Simulation summary

MS1 gives RbC (Immm) a V/N of 31 A^3/atom.